{"compound": "pristine Cu(111)", "system": "F atom (bonded to C; one of 2 alike) of intact adsorbed CF2, 1.14 nm⁻² coverage", "method": "r2SCAN ΔSCF on r2SCAN+rVV10 geometries", "remark": "its lab check passed, but had no case like this", "F 1s core-level binding energy relative to EF (calibrated against one experimental peak) [eV]": 685.86}
{"compound": "clean (10-10) surface of AlN", "system": "F atom (bonded to C, and to Al of the surface) of intact adsorbed octafluorocyclobutane, 1.08 nm⁻² coverage", "method": "r2SCAN ΔSCF on r2SCAN+rVV10 geometries", "remark": "its lab check passed, but had no case like this; less sure, as electrons probably drifted into a level that the hole pulls down", "F 1s core-level binding energy (CLBE, from the surface's pre-adsorption vacuum level, aligned to one measured peak) [eV]": 694.40}
{"compound": "bare GaN(10-10)", "system": "F atom (bonded to Si; one of 2 alike) of intact adsorbed SiF4, coverage 1.01 per nm²", "method": "HSE06 ΔSCF on r2SCAN+rVV10 geometries", "remark": "its lab check passed, but had no case like this; partly dissociated, with a bond stretched by over 18%", "F 1s core-level binding energy (CLBE, from the surface's pre-adsorption vacuum level, aligned to one measured peak) [eV]": 691.42}
{"compound": "bare TiO2 anatase (101) surface", "system": "F atom (bonded to Si, and to Ti of the surface; one of 2 alike) of intact adsorbed SiF4, 0.86 nm⁻² coverage", "method": "HSE06 ΔSCF on r2SCAN+rVV10 geometries", "remark": "its lab check passed, but had no case like this; at best metastable, as a reacted form is lower", "F 1s core-level binding energy (CLBE, from the surface's pre-adsorption vacuum level, aligned to one measured peak) [eV]": 691.37}
{"compound": "fluorinated monoclinic HfO2(-111), with 18.3 F per nm²", "system": "surface F atom (bonded to Hf, and to Al of the adsorbate; 0.1 Å above the adsorbate-free surface's top heavy atom) beside intact adsorbed AlEt3, coverage 0.76 per nm²", "method": "r2SCAN ΔSCF on r2SCAN+rVV10 geometries", "remark": "its lab check passed, but had no case like this; the surface is metastable, as it has a lower form; partly dissociated, with a bond stretched by over 18%; a bond of the surface opens", "F 1s core-level binding energy (CLBE, from the surface's pre-adsorption vacuum level, aligned to one measured peak) [eV]": 693.11}
{"compound": "4H-SiC(0001):H (one H on every first-layer Si)", "system": "F atom (in HF, which has no bond to the surface; bonded to H; donating an H bond to F) of reacted F2 (split into F (on Si) and HF (with H from the slab, with no bond to the surface)), 1.02 nm⁻² coverage", "method": "PBEsol ΔSCF on r2SCAN+rVV10 geometries", "remark": "other products may be lower", "F 1s core-level binding energy (CLBE, from the surface's pre-adsorption vacuum level, aligned to one measured peak) [eV]": 691.44}
{"compound": "bare W(110)", "system": "F atom (bonded to 2 W of the surface; one of 3 alike) of the adsorbed product of the step WF4* → WF3* + F* (earlier: WF6 dissociates at its bond to F, then the fragment gives F to the face), coverage 0.88 per nm²", "method": "RPBE ΔSCF on r2SCAN+rVV10 geometries", "remark": "its lab check passed, but had no case like this; the product may have lower forms", "F 1s core-level binding energy relative to EF (calibrated against one experimental peak) [eV]": 684.42}
{"compound": "orthorhombic-phase Hf0.5Zr0.5O2 with TiN(111) top and bottom electrodes", "system": "added F atom (bonded to 1 Zr at 2.16 Å and 3 Ti at 2.20 to 2.24 Å; 1.1 Å outside the electrode's outer plane that the polarization points towards) at interstitial F (1.1 Å outside the electrode's outer plane that the polarization points towards) in a stack", "method": "LAK ΔSCF on r2SCAN geometries", "remark": "atoms' shifts narrowly missed their lab check; one small model of the interface; the stack's own moments are left out; the oxide's binding energies are probably too high", "Fermi-level-referenced F 1s binding energy (calibrated with one measured line) [eV]": 687.24}
{"compound": "TiN(001)/m-ZrO2(010)/TiN(001) (+5.5 O/nm²)", "system": "added F atom (bonded to 1 Ti at 2.08 Å and 2 Zr at 2.14 to 2.64 Å; 2.0 Å into the monoclinic ZrO2(010) from the electrode's outer plane) at F on O's site (2.0 Å into the monoclinic ZrO2(010) from the electrode's outer plane) in a stack", "method": "PBEsol ΔSCF on r2SCAN geometries", "remark": "atoms' shifts narrowly missed their lab check; one small model of the interface; the oxide's binding energies are probably too high", "Fermi-level-referenced F 1s binding energy (calibrated with one measured line) [eV]": 685.14}
{"compound": "bare h-La2O3(0001)", "system": "F atom (in F4S; bonded to S, and to La of the surface; F-S 1.58 Å, F-surface La 3.00 Å) of reacted SF6 (split into F4S (on La) and 2 × F (on La)), 0.83 nm⁻² coverage", "method": "PBEsol ΔSCF on r2SCAN+rVV10 geometries", "remark": "its lab check passed, but had no case like this; other products may be lower; a little less sure, as it converged slowly", "F 1s core-level binding energy (CLBE, from the surface's pre-adsorption vacuum level, aligned to one measured peak) [eV]": 692.92}
{"compound": "bare β-Si3N4 (0001) surface", "system": "F atom (in F2S; bonded to S; F-S 1.54 Å) of reacted SF6 (split into F2S (on N) and 4 × F (on Si)), 0.67 nm⁻² coverage", "method": "r2SCAN ΔSCF on r2SCAN+rVV10 geometries", "remark": "its lab check passed, but had no case like this; the surface is metastable, as it has a lower form; other products may be lower", "F 1s core-level binding energy (CLBE, from the surface's pre-adsorption vacuum level, aligned to one measured peak) [eV]": 693.63}
{"compound": "0.25 ML O(hcp)/Ru(0001)-(2×2)", "system": "F atom (in F5W; bonded to W; F-W 1.87 Å) of the adsorbed product of the step WF6 → WF5* + F*, 0.99 nm⁻² coverage", "method": "RPBE ΔSCF on r2SCAN+rVV10 geometries", "remark": "its lab check passed, but had no case like this; the product may have lower forms", "F 1s core-level binding energy relative to EF (calibrated against one experimental peak) [eV]": 684.14}